Calculated properties

crystal & symmetry & case & method & remark & result & lab value \\
\hline
ZrNb3Si4 & Pm, no. 6 & - & RPBE & - & formation energy per atom -0.63 eV per atom & - \\
ordered Al0.25Ga0.75Sb & P3m1, no. 156 & under 6 GPa & GGA-PBE & - & lattice parameter along the a axis 4.236 Å; c 13.96 Å; theoretical density 5.536 g/cc; average nearest-neighbor distance 2.600 Å; shortest bond length from Ga to its first coordination sphere 2.598 Å; d_max from Ga to its first coordination shell 2.607 Å & - \\
ordered Ga0.5Al0.5N & P3m1, no. 156 & ε_[0001] = +1%, uniaxial & GGA-PBEsol & - & static εr 9.5 & - \\
ordered ZnS0.5Te0.5 & P3m1, no. 156 & ε_biax = -1.5% in the (11-20) plane & LDA & - & atomic volume 22.5 Å3/atom & - \\
ScSbSTe2 & R3m, no. 160 & - & PET-OMat-S+D3(BJ) (machine-learned potential) & - & shear modulus (VRH average) 24.35 GPa; polycrystalline Young's modulus (Hill) 60.58 GPa; C11 76.60 GPa; C12 27.53 GPa; C13 21.36 GPa; C33 63.74 GPa & - \\
CaZrGe2Si2 & Imm2, no. 44 & - & GGA-PBEsol & doubtful: it includes the strain energy of another functional's geometry & formation energy per atom -0.34 eV per atom & - \\
ordered LiPTe1.5S1.5 & Cm, no. 8 & - & GGA-PBE & - & atomic volume 29.4 Å3/atom & - \\
Al4P3As & I-42m & -0.5% biaxial strain in the (001) plane & GGA-PBEsol & - & hole conductivity effective mass (directional harmonic mean) 0.327 m_0; E_strain 0.426 meV per atom; half-trace of the in-plane stress tensor (compression negative) -0.613 GPa & - \\
Hf2ZrWN4 & P3m1, no. 156 & under 5 GPa & GGA-PBEsol & - & lattice parameter along the a axis 2.999 Å; c 11.47 Å; theoretical density 12.79 g/cc; average nearest-neighbor distance 2.226 Å; ⟨dNN⟩ (W site, 6-fold coordination) 2.202 Å & - \\
K2La2SiC3O12 & Pm, no. 6 & ε_biax = +0.75% in the (001) plane & PET-OMat-S (machine-learned potential) & - & atomic volume 14.8 Å3/atom & - \\
Zr2Pt3S2Se8 & P-3m1, no. 164 & ε_[11-20] = +2.4%, uniaxial & PBE+D3(BJ) & - & average DOS within approximately ±0.4 eV of the Fermi level 0.197 states/eV per atom; E_strain 4.475 meV per atom; longitudinal stress in uniaxial tension (+) or compression (−) 2.802 GPa & - \\
Pb2TiTaO6 & P4/mmm, no. 123 & ε_[110] = +0.8%, uniaxial & SCAN & - & average DOS within approximately ±0.2 eV of the Fermi level 0.276 states/eV per atom; degree of spin polarisation around EF 51.05 % & - \\
Co6Cu & R-3m, no. 166 & ε_biax = +1% in the (0001) plane & MEAM (force field) & - & E_strain 2.377 meV per atom; half-trace of the in-plane stress tensor (compression negative) 3.324 GPa & - \\
Mg4Zn3O7 & R-3m & -1.2% biaxial strain in the (0001) plane & r2SCAN+D4 & - & calculated lowest direct band-gap energy E_dir 2.737 eV & - \\
Ca2HfRuO6 & C2/m, no. 12 & using the Sr2HfRuO6 cell parameters & LAK & - & calculated VBM–CBM gap 0.00 eV & - \\
half-Heusler LiZnP & - & (001) in-plane biaxial strain of +2%, no out-of-plane cell relaxation & GGA-PBEsol & - & static εr 16.5 & unstrained LiZnP (zincblende, F-43m): static permittivity 9.6 \\
Hf2TiC2O & I4/mmm, no. 139 & - & GGA-PBEsol & - & calculated VBM–CBM gap 0.00 eV & - \\
LaScF6 & P2/m & - & PBE0 & - & calculated lowest direct band-gap energy E_dir 8.030 eV & - \\
ordered InP0.2Sb0.8 & R3m, no. 160 & - & PET-OMAD-S (machine-learned potential) & - & shear modulus (VRH average) 20.35 GPa; polycrystalline Young's modulus (Hill) 52.90 GPa; C11 74.44 GPa; C12 28.58 GPa; C13 27.11 GPa; C33 82.51 GPa & - \\
MoSeS & C2/m, no. 12 & ε_biax = +1% in the (100) plane & LDA & - & atomic volume 18.7 Å3/atom & - \\
PtNi4 & R-3m & +2% biaxial strain in the (0001) plane & GGA-PBE & - & average DOS within approximately ±0.2 eV of the Fermi level 1.688 states/eV per atom; degree of spin polarisation around EF -78.10 %; maximum atom-resolved spin moment 0.735 μB; half-trace of the in-plane stress tensor (compression negative) 7.383 GPa & - \\
Cs2AgYCl6 & Fm-3m & -2% biaxial strain in the (001) plane & LDA & - & atomic volume 27.4 Å3/atom & - \\
Sc3LaN & Pm-3m & - & LDA & - & lattice parameter along the a axis 4.538 Å; theoretical density 5.112 g/cc; average nearest-neighbor distance 2.457 Å & - \\
ordered Hf0.25Zr0.25Ti0.5O2 & C222, no. 21 & - & GGA-PBEsol & - & d_max from O to its first coordination shell 2.160 Å & - \\
GeSi2 & Imma, no. 74 & - & GGA-PBE & doubtful & electron effective mass m* 0.34 m_0 & - \\
Ba2ZrSnO6 & P4/mmm, no. 123 & ε_[100] = +1%, uniaxial & rSCAN & - & electron effective mass m* 0.33 m_0 & - \\
ordered GeS0.5Te0.5 & Cm, no. 8 & ε_biax = +2% in the (001) plane & GLLB-SC & - & hole conductivity effective mass (directional harmonic mean) 0.338 m_0 & - \\
ordered GaAs0.6Sb0.4 & R3m, no. 160 & (11-20) in-plane biaxial strain of +3.6%, no out-of-plane cell relaxation & r²SCAN & - & calculated VBM–CBM gap 0.00 eV & GaAs0.6Sb0.4 (alloy, F-43m): band gap 0.95 eV (298 K, E0 transition; flash-evaporated films and bulk samples, optical measurement) \\
ScHfMo2Ga2 & Amm2, no. 38 & ε_[010] = +1.5%, uniaxial & PET-OMAD-S (machine-learned potential) & - & atomic volume 17.2 Å3/atom & - \\
Ag2YTe2F & Cmmm, no. 65 & - & GGA-PBEsol & - & lattice parameter along the a axis 7.830 Å; b-axis length 9.102 Å; c 4.221 Å; theoretical density 6.390 g/cc; average nearest-neighbor distance 2.688 Å & - \\
Zr6BSnSi & P-6, no. 174 & - & revPBE & - & calculated VBM–CBM gap 0.00 eV & - \\
KO3Br & R3m, no. 160 & applied [0001]–[11-20] shear of +1.5% & rVV10 & - & hole conductivity effective mass (directional harmonic mean) 1.388 m_0 & - \\